a-Ga-Zn-O (cation ratio Ga:Zn = 2:1), Ga atom (bonded to 4 O; 3.58 Å from the defect) at interstitial H (charge -1; as H on metal; nearest metals Ga at 1.7 Å, Ga at 1.8 Å, Ga at 3.2 Å, Ga at 3.3 Å and Ga at 3.6 Å) by LAK on r2SCAN geometries (remark: such values missed their lab check; a learned potential made the glass; usually not the lowest form at this charge; includes a lasting rearrangement of the glass; the sign means little, as η is near 1) => quadrupole coupling C_Q of ⁷¹Ga 11.7 MHz
amorphous In-Ga-Zn oxide (In:Ga:Zn = 1:2:1), Ga atom (neighbours O at 1.83, 1.87 and 1.90 Å; H at 1.55 Å; nearest metal Ga at 3.16 Å; 1.55 Å from the defect) at an O vacancy holding two H (charge 0; as two H on metals; the missing O was bonded to 1 In, 2 Ga and 1 Zn; nearest metals Ga at 1.8 Å, Ga at 2.1 Å, In at 2.1 Å, Zn at 2.6 Å and Zn at 3.6 Å) by DFT (r2SCAN) (remark: such values missed their lab check; a learned potential made the glass) => quadrupole coupling C_Q of ⁷¹Ga -21.8 MHz, field-gradient asymmetry η 0.20
a-In-Ga-O (cation ratio In:Ga = 1:5), Ga atom (bonded to 4 O at 1.83 to 1.86 Å) (the 2nd highest in coupling of 3 such), defect-free, quenched sample 2 by DFT (r2SCAN) (remark: such values missed their lab check; a learned potential made the glass) => quadrupole coupling C_Q of ⁷¹Ga 9.1 MHz, field-gradient asymmetry η 0.76
amorphous In-Ga oxide (In:Ga = 1:2), Ga atom (bonded to 5 O; 2.96 Å from the defect) at interstitial H (charge +1; as a hydroxyl; nearest metals Ga at 2.4 Å, Ga at 2.4 Å, Ga at 2.7 Å, Ga at 2.8 Å and Ga at 3.0 Å) by DFT (r2SCAN) (remark: such values missed their lab check; a learned potential made the glass; includes a lasting rearrangement of the glass) => quadrupole coupling C_Q of ⁷¹Ga 21.7 MHz, field-gradient asymmetry η 0.53
a-Ga-Zn-O (cation ratio Ga:Zn = 1:2), Ga atom (bonded to 4 O; 2.87 Å from the defect) at interstitial H (charge -1; as H on metal; nearest metals Ga at 1.6 Å, Zn at 1.8 Å, Zn at 2.8 Å, Ga at 2.9 Å and Ga at 2.9 Å) by DFT (r2SCAN) (remark: such values missed their lab check; a learned potential made the glass; usually not the lowest form at this charge) => quadrupole coupling C_Q of ⁷¹Ga 19.6 MHz, field-gradient asymmetry η 0.56
a-Ga-Zn-O (cation ratio Ga:Zn = 5:1), Ga atom (bonded to 4 O; 3.55 Å from the defect) at an O vacancy holding one H (charge +1; as H on metal; the missing O was bonded to 3 Ga; nearest metals Ga at 2.0 Å, Ga at 2.4 Å, Ga at 2.5 Å, Ga at 3.1 Å and Zn at 3.5 Å) by DFT (r2SCAN) (remark: such values missed their lab check; a learned potential made the glass) => quadrupole coupling C_Q of ⁷¹Ga 6.4 MHz, field-gradient asymmetry η 0.33
low-density a-InGaZnO4 (ρ = 5.24 g/cm³), Ga atom (bonded to 5 O; 3.75 Å from the defect) at interstitial H (charge -1; as H on metal; nearest metals Zn at 1.7 Å, Zn at 1.8 Å, Zn at 3.5 Å, Ga at 3.6 Å and In at 3.7 Å) by DFT (r2SCAN) (remark: such values missed their lab check; a learned potential made the glass; usually not the lowest form at this charge; includes a lasting rearrangement of the glass) => quadrupole coupling C_Q of ⁷¹Ga -5.3 MHz, field-gradient asymmetry η 0.55
amorphous phase of In-Ga-Zn-O with 1:3:2 cation stoichiometry, Ga atom (bonded to 4 O; 2.47 Å from the defect) at an O vacancy holding two H (charge +2; as one H on metal and a hydroxyl; the missing O was bonded to 2 In and 1 Ga; nearest metals Ga at 1.9 Å, In at 2.1 Å, In at 2.2 Å, Ga at 3.2 Å and Ga at 3.2 Å) by LAK on r2SCAN geometries (remark: such values missed their lab check; a learned potential made the glass) => quadrupole coupling C_Q of ⁷¹Ga 17.3 MHz
amorphous phase of In-Ga-Zn-O with 2:1:1 cation stoichiometry, Ga atom (bonded to 5 O; to 6 O without the defect; 2.45 Å from the defect) at an O vacancy holding two H (charge +2; as one H on metal and a hydroxyl; the missing O was bonded to 1 In, 1 Ga and 2 Zn; nearest metals In at 1.8 Å, Zn at 2.0 Å, Zn at 2.2 Å, Ga at 2.4 Å and Zn at 3.6 Å) by LAK on r2SCAN geometries (remark: such values missed their lab check; a learned potential made the glass) => quadrupole coupling C_Q of ⁷¹Ga 16.5 MHz
a-In-Ga-O (cation ratio In:Ga = 3:1), Ga atom (with a share of the trapped electrons; neighbours O at 1.86, 1.88 and 1.89 Å; nearest metal In at 2.74 Å; 1.31 Å from the defect) at an O vacancy holding one H (charge -1; as H on metal; the missing O was bonded to 3 In and 1 Ga; nearest metals Ga at 1.3 Å, In at 1.7 Å, In at 2.6 Å, In at 2.6 Å and In at 3.7 Å) by DFT (r2SCAN) (remark: such values missed their lab check; a learned potential made the glass; metals trap two of the electrons, and in HSE06 such forms are almost never as stable as charge +1) => quadrupole coupling C_Q of ⁷¹Ga 35.8 MHz, field-gradient asymmetry η 0.32
amorphous phase of In-Ga-Zn-O with 2:2:1 cation stoichiometry, Ga atom (bonded to 4 O at 1.80 to 1.88 Å), defect-free, quenched sample 3 by HSE06 on r2SCAN geometries (remark: such values missed their lab check; a learned potential made the glass) => quadrupole coupling C_Q of ⁷¹Ga 16.3 MHz
amorphous In-Ga-Zn oxide (In:Ga:Zn = 2:3:1), Ga atom (bonded to 4 O; 3.71 Å from the defect) at interstitial H (charge +1; as a hydroxyl; nearest metals Ga at 2.6 Å, In at 2.6 Å, Ga at 2.7 Å, In at 2.8 Å and In at 3.0 Å) by LAK on r2SCAN geometries (remark: such values missed their lab check; a learned potential made the glass) => quadrupole coupling C_Q of ⁷¹Ga 10.7 MHz
amorphous In-Ga-Zn oxide (In:Ga:Zn = 10:1:1), Ga atom (bonded to 6 O; 3.67 Å from the defect) at an O vacancy holding one H (charge +1; as H on metal; the missing O was bonded to 4 In; nearest metals In at 2.0 Å, In at 2.3 Å, In at 2.6 Å, In at 2.7 Å and Ga at 3.4 Å) by DFT (r2SCAN) (remark: such values missed their lab check; a learned potential made the glass; the sign means little, as η is near 1) => quadrupole coupling C_Q of ⁷¹Ga 13.0 MHz, field-gradient asymmetry η 0.95
amorphous phase of In-Ga-Zn-O with 3:1:2 cation stoichiometry, Ga atom (bonded to 4 O; 3.87 Å from the defect) at an O vacancy holding one H (charge +1; as H on metal; the missing O was bonded to 4 In; nearest metals In at 2.1 Å, In at 2.3 Å, In at 2.3 Å, In at 2.5 Å and Ga at 3.5 Å) by DFT (r2SCAN) (remark: such values missed their lab check; a learned potential made the glass) => quadrupole coupling C_Q of ⁷¹Ga 12.2 MHz, field-gradient asymmetry η 0.44
a-In-Ga-O (cation ratio In:Ga = 1:1), Ga atom (bonded to 4 O; 2.74 Å from the defect) at interstitial H (charge -1; as H on metal; nearest metals In at 1.8 Å, Ga at 2.7 Å, In at 2.8 Å, Ga at 2.9 Å and Ga at 3.1 Å) by HSE06 on r2SCAN geometries (remark: such values missed their lab check; a learned potential made the glass; usually not the lowest form at this charge) => quadrupole coupling C_Q of ⁷¹Ga -18.3 MHz
amorphous In-Ga-Zn oxide (In:Ga:Zn = 1:3:6), Ga atom (bonded to 4 O; 3.98 Å from the defect) at an O vacancy (charge 0; the missing O was bonded to 1 Ga and 3 Zn; nearest metals Zn at 2.1 Å, Zn at 2.1 Å, Zn at 2.5 Å, Ga at 2.6 Å and Ga at 3.1 Å) by DFT (r2SCAN) (remark: such values missed their lab check; a learned potential made the glass) => quadrupole coupling C_Q of ⁷¹Ga -14.8 MHz, field-gradient asymmetry η 0.60
amorphous phase of In-Ga-Zn-O with 4:1:1 cation stoichiometry, Ga atom (bonded to 5 O; 3.75 Å from the defect) at an O vacancy (charge +2; the missing O was bonded to 3 In and 1 Ga; nearest metals Ga at 2.1 Å, In at 2.5 Å, In at 2.5 Å, In at 2.6 Å and Zn at 2.8 Å) by LAK on r2SCAN geometries (remark: such values missed their lab check; a learned potential made the glass) => quadrupole coupling C_Q of ⁷¹Ga 7.6 MHz
amorphous phase of In-Ga-Zn-O with 1:1:4 cation stoichiometry, Ga atom (bonded to 4 O at 1.82 to 1.90 Å), defect-free, quenched sample 4 by HSE06 on r2SCAN geometries (remark: such values missed their lab check; a learned potential made the glass) => quadrupole coupling C_Q of ⁷¹Ga -19.5 MHz
amorphous phase of In-Ga-Zn-O with 3:2:1 cation stoichiometry, Ga atom (bonded to 5 O; 3.75 Å from the defect) at interstitial H (charge -1; as a hydroxyl; nearest metals Zn at 2.3 Å, In at 2.5 Å, Ga at 2.6 Å, In at 2.8 Å and In at 3.4 Å) by DFT (r2SCAN) (remark: such values missed their lab check; a learned potential made the glass; it may ionize in a larger cell; metals trap two of the electrons, and in HSE06 such forms are almost never as stable as charge +1; the sign means little, as η is near 1) => quadrupole coupling C_Q of ⁷¹Ga 9.6 MHz, field-gradient asymmetry η 0.99
amorphous phase of In-Ga-Zn-O with 1:1:2 cation stoichiometry, Ga atom (bonded to 4 O; 3.05 Å from the defect) at interstitial H (charge -1; as H on metal; nearest metals Zn at 1.7 Å, In at 2.0 Å, Zn at 2.5 Å, Ga at 3.1 Å and Zn at 3.1 Å) by LAK on r2SCAN geometries (remark: such values missed their lab check; a learned potential made the glass; usually not the lowest form at this charge; the sign means little, as η is near 1) => quadrupole coupling C_Q of ⁷¹Ga 16.1 MHz
amorphous phase of In-Ga-Zn-O with 5:1:3 cation stoichiometry, Ga atom (bonded to 4 O at 1.83 to 1.87 Å), defect-free, quenched sample 1 by DFT (r2SCAN) (remark: such values missed their lab check; a learned potential made the glass) => quadrupole coupling C_Q of ⁷¹Ga 17.0 MHz, field-gradient asymmetry η 0.20
amorphous Ga2O3, Ga atom (with a share of the trapped electrons; neighbours O at 1.85, 1.93 and 1.99 Å; nearest metal Ga at 2.47 Å; 1.46 Å from the defect) at an O vacancy holding one H (charge -1; as H on metal; the missing O was bonded to 4 Ga; nearest metals Ga at 1.2 Å, Ga at 1.5 Å, Ga at 3.2 Å, Ga at 3.4 Å and Ga at 3.4 Å) by HSE06 on r2SCAN geometries (remark: such values missed their lab check; a learned potential made the glass; metals trap two of the electrons, and in HSE06 such forms are almost never as stable as charge +1) => quadrupole coupling C_Q of ⁷¹Ga 26.1 MHz, field-gradient asymmetry η 0.46
amorphous In-Ga-Zn oxide (In:Ga:Zn = 2:1:2), Ga atom (bonded to 5 O; 3.61 Å from the defect) at an O vacancy (charge 0; the missing O was bonded to 1 In, 1 Ga and 1 Zn; nearest metals Ga at 1.6 Å, Zn at 1.6 Å, In at 2.0 Å, In at 3.5 Å and Ga at 3.6 Å) by DFT (r2SCAN) (remark: such values missed their lab check; a learned potential made the glass) => quadrupole coupling C_Q of ⁷¹Ga 12.9 MHz, field-gradient asymmetry η 0.72
amorphous phase of In-Ga-Zn-O with 1:4:1 cation stoichiometry, Ga atom (bonded to 4 O at 1.82 to 1.94 Å), defect-free, quenched sample 2 by r2SCAN with semicore states (remark: such values missed their lab check; a learned potential made the glass) => quadrupole coupling C_Q of ⁷¹Ga 25.9 MHz